Simulation summary

Crystal & Method & Remark & log10 k∞ (s⁻¹) at 200 °C & log10 k∞ (s⁻¹) at 300 °C & log10 k∞ (s⁻¹) at 400 °C \\
\hline
gas-phase reaction GeMe3(NHMe) → GeHMe3 + HN=CH2 & transition-state theory on ωB97M(2)//PBE0-D3(BJ) & not checked against measurements & -23.3 & -17.0 & -12.5 \\
gas-phase reaction Ga(OEt) → Ga(OH) + C2H4 & transition-state theory on CCSD(T)//PBE0-D3(BJ) & not checked against measurements & -16.4 & -11.1 & -7.4 \\